{"formula": "CrTi2O5", "sg": "P-1", "case": "temperature: 600", "xc": "Boltzmann equation in the hybrid HSE06", "avg. phonon linewidth/frequency (600 K, BTE, HSE06) [%]": 2.76, "ratio of coherences' conductivity κ_C to total lattice thermal conductivity at 600 K (Boltzmann equation, HSE06) [%]": 13.12}